DFT results

At the rSCAN level, CaGeSi [R3m] (remark: doubtful: it includes the strain energy of another functional's geometry) shows an alloy formation enthalpy from the R-3m parent compounds CaSi2 and CaGe2 of 11.86 meV per atom.